| Formula | Case | Functional | Remark | Common logarithm of the preexponential factor A in s⁻¹ (T = 25 °C, zero-point contribution included) | Common logarithm of the preexponential factor A in s⁻¹ (T = 400 °C, zero-point contribution included) | Common logarithm of the preexponential factor A in s⁻¹ (T = 900 °C, zero-point contribution included) |
|---|---|---|---|---|---|---|
| a-SiBCN containing 8 at.% H (Si28B24N54C8H10 cell) | reaction Si-C + H2O → Si-OH + H-C of one molecule with one Si-C bond, at a representative 2.01 Å Si–C bond, with the attacked Si coordinated by 2 N and 2 C, and the leaving C by 4 Si at 91°, 115° and 117° to that bond | transition-state theory on r2SCAN+rVV10 | not checked against measurements; the glass is a bond-switching model; rough, as the saddle's unstable mode wasn't resolved; no tunnelling or back reaction | 13.3 | 13.1 | 13.0 |